DFT results

According to HSE06, monoclinic Li2MgAl4Te8 (#5) has a computed electronic band gap of 2.8 eV.
At the r²SCAN level, hexagonal Re7CN2 (#187) (rich: N) shows an E_surf for the lowest-energy termination of the most easily formed face in the N-rich limit of 1.32 J m⁻² and a Φ (lowest-energy face, lowest-energy termination, N-rich limit) of 6.77 eV.
At the a search for hops corrected in HSE06 (with a learned potential, which alone relaxed some or all structures) level, monoclinic manganese tungstate (#13) (remark: here with no correction for the supercell's size) shows a HSE06-calculated migration energy E_m of H_i along the easiest route of 0.7 eV.
According to r²SCAN, the (11-20) surface of HfV2 (P63/mmc) has a surface energy γ of 2.1 J m⁻².
At the r²SCAN level, orthorhombic LaPaTiN3 (#44) shows an enthalpy of formation of -1.6 eV per atom.
At the r²SCAN level, interstitial Cu in Pb2Gd2O7 (Fd-3m) shows a relaxation volume of one Cu interstitial of 14.4 Å³ and a change in total magnetic moment of the cell on adding one Cu atom of 0.01 Bohr magnetons.
According to HSE06, Be2Si2SbAs3 (Pc) has a computed electronic band gap of 1.2 eV.
At the HSE06 level, Tl9GaTi3O12 (Pm) shows a computed lowest direct bandgap of 2.43 eV and a computed band gap including spin-orbit coupling of 2.25 eV.
According to r²SCAN, cubic NaTi7N8 (#225) has a theoretical density of 5.08 g/cm3, a decomposition energy (negative if stable) of 25 meV atom⁻¹, an E_coh of 6.26 eV per atom and a Fermi-level density of states of 0.34 per eV per atom.
At the r²SCAN level, a (0 1 0)-oriented orthorhombic TiPd5Au4 surface (#65) shows an E_vac − E_F of 5.2 eV.
At the r²SCAN level, a (1 0 0)-oriented monoclinic TlSr2TaO6 surface (#14) shows an IP of 6.2 eV.
At the HSE06 level, rhombohedral Zn5Al18O32 (#160) shows an enthalpy of formation of -2.9 eV per atom.